crystal  case  theory  remark  initial-state O 1s binding-energy shift (relative to its element's mean in the defect-free film) [eV]  initial-state O 1s binding-energy shift (relative to the same atom without the defect) [eV]
amorphous Ga-Zn oxide (Ga:Zn = 5:1)  O atom (bonded to 3 Ga; 3.21 Å from the defect) (the lower in shift of 2 such) at an O vacancy (charge 0; the missing O was bonded to 3 Ga; nearest metals Ga at 1.6 Å, Ga at 1.6 Å, Ga at 2.9 Å, Zn at 3.7 Å and Ga at 3.7 Å)  DFT-r2SCAN  not checked against measurements; a learned potential made the glass; with the core hole its sign may differ  -0.12  -0.45
amorphous In-Ga-Zn-O (In:Ga:Zn = 4:2:3)  O atom (bonded to 4 In; 3.97 Å from the defect) at an O vacancy with one H 3.4 Å away (charge -1; as H on metal; the missing O was bonded to 1 In, 1 Ga and 2 Zn; the metals nearest to the vacant site are In at 1.4 Å, In at 2.1 Å, In at 2.1 Å, Zn at 3.0 Å and Ga at 3.4 Å)  DFT-r2SCAN  not checked against measurements; a learned potential made the glass; metals trap two of the electrons, and in HSE06 such forms are almost never as stable as charge +1; without the cell's charged background, about 0.2 eV higher per unit of positive charge; with the core hole its sign may differ  -0.16  -0.15
amorphous Ga2O3  O atom (bonded to 3 Ga; 2.77 Å from the defect) at an O vacancy (charge 0; the missing O was bonded to 3 Ga; nearest metals Ga at 1.5 Å, Ga at 1.6 Å, Ga at 2.1 Å, Ga at 3.2 Å and Ga at 3.4 Å)  DFT-r2SCAN  not checked against measurements; a learned potential made the glass; with the core hole its sign may differ  0.11  0.09
amorphous InGaO_x (In/Ga = 1/2)  O atom (bonded to 2 In and 1 Ga; 3.41 Å from the defect) at an O vacancy holding two H (charge +2; as one H on metal and a hydroxyl; the missing O was bonded to 2 Ga; nearest metals Ga at 1.8 Å, Ga at 2.0 Å, Ga at 2.7 Å, In at 3.3 Å and In at 3.5 Å)  DFT-r2SCAN  not checked against measurements; a learned potential made the glass; without the cell's charged background, about 0.2 eV higher per unit of positive charge; with the core hole its sign may differ  0.03  0.00
amorphous GaZnO_x (Ga/Zn = 1/2)  O atom (bonded to 4 Zn; 2.66 Å from the defect) at interstitial H (charge -1; as H on metal; nearest metals Zn at 1.7 Å, Zn at 1.8 Å, Zn at 1.9 Å, Zn at 2.6 Å and Zn at 3.3 Å)  DFT-r2SCAN  not checked against measurements; a learned potential made the glass; usually not the lowest form at this charge; without the cell's charged background, about 0.2 eV higher per unit of positive charge; with the core hole its sign may differ  0.21  -0.23
amorphous InGaZnO4 of low density (5.24 g/cm³)  O atom (bonded to 2 In, 1 Ga and 1 Zn; 2.89 Å from the defect) at an O vacancy with one H 2.8 Å away (charge -1; as H on metal; the missing O was bonded to 2 Ga and 2 Zn; the metals nearest to the vacant site are Ga at 1.5 Å, Ga at 1.6 Å, Zn at 2.5 Å, Zn at 2.8 Å and Ga at 3.6 Å)  DFT-r2SCAN  not checked against measurements; a learned potential made the glass; metals trap two of the electrons, and in HSE06 such forms are almost never as stable as charge +1; without the cell's charged background, about 0.2 eV higher per unit of positive charge; with the core hole its sign may differ  0.11  -0.06
amorphous In-Zn oxide (In:Zn = 5:1)  O atom (bonded to 4 In; 3.48 Å from the defect) at interstitial H (charge -1; as a hydroxyl; nearest metals In at 2.6 Å, In at 2.8 Å, In at 2.8 Å, In at 2.8 Å and In at 2.8 Å)  DFT-r2SCAN  not checked against measurements; a learned potential made the glass; it may ionize in a larger cell; metals trap two of the electrons, and in HSE06 such forms are almost never as stable as charge +1; includes a lasting rearrangement of the glass; without the cell's charged background, about 0.2 eV higher per unit of positive charge; with the core hole its sign may differ  0.38  0.09
amorphous GaZnO_x (Ga/Zn = 2/1)  O atom (bonded to 2 Ga and 1 Zn; 3.56 Å from the defect) at an O vacancy (charge +2; the missing O was bonded to 2 Ga and 2 Zn; nearest metals Ga at 2.1 Å, Zn at 2.2 Å, Ga at 2.4 Å, Ga at 3.5 Å and Zn at 3.5 Å)  DFT-r2SCAN  not checked against measurements; a learned potential made the glass; includes a lasting rearrangement of the glass; without the cell's charged background, about 0.2 eV higher per unit of positive charge; with the core hole its sign may differ  0.63  -0.17